{"formula": "Rh", "sg": "P63/mmc", "xc": "PBEsol", "resistivity at 300 K [μΩ cm]": 7.2, "experimental value": "Rh (Fm-3m): resistivity 4.5 μΩ cm (273 to 373 K)"}
{"formula": "Zr6C2B", "sg": "P-31m", "xc": "r2SCAN", "resistivity at 300 K [μΩ cm]": 35.7}
{"formula": "Ni2ScB2", "sg": "C2/c", "case": "on the lattice of YNi2B2", "xc": "r2SCAN", "resistivity at 300 K [μΩ cm]": 63.9}
{"formula": "Mo7V", "sg": "P4/mmm", "xc": "r2SCAN", "resistivity at 300 K [μΩ cm]": 6.5}
{"formula": "NiPdGe", "sg": "P4/nmm", "xc": "r2SCAN", "resistivity at 300 K [μΩ cm]": 11.7}
{"formula": "Al3CuNiPt", "sg": "P4mm", "xc": "PBEsol", "resistivity at 300 K [μΩ cm]": 12.8}
{"formula": "Al5Ni4Co", "sg": "P4/mmm", "xc": "PBEsol", "resistivity at 300 K [μΩ cm]": 7.8}
{"formula": "SnAg2", "sg": "C2/c", "xc": "PBEsol", "resistivity at 300 K [μΩ cm]": 15.6}
{"formula": "PdAuZn", "sg": "I4mm", "xc": "PBEsol", "resistivity at 300 K [μΩ cm]": 4.9}
{"formula": "SnMo2Ti", "sg": "Ama2", "xc": "PBEsol", "remark": "doubtful", "resistivity at 300 K [μΩ cm]": 86.8}
{"formula": "SnHf4PN2", "sg": "P-6m2", "xc": "r2SCAN", "resistivity at 300 K [μΩ cm]": 21.0}
{"formula": "VW", "sg": "P21/m", "xc": "PBEsol", "resistivity at 300 K [μΩ cm]": 8.1}
{"formula": "TiN", "sg": "P63/mmc", "xc": "PBEsol", "resistivity at 300 K [μΩ cm]": 18.3, "experimental value": "TiN (Fm-3m): resistivity 25 μΩ cm (bulk)"}
{"formula": "NiSi2", "sg": "Cmce", "xc": "PBEsol", "resistivity at 300 K [μΩ cm]": 18.1, "experimental value": "NiSi2 (phase not stated): resistivity 50 μΩ cm (approximate value)"}
{"formula": "Pd2Ge", "sg": "P4/nmm", "xc": "PBEsol", "resistivity at 300 K [μΩ cm]": 31.6}
{"formula": "ordered Ca0.5Sr1.5Zn", "sg": "P4mm", "case": "on the lattice of BaSr3Zn2", "xc": "PBEsol", "resistivity at 300 K [μΩ cm]": 25.9}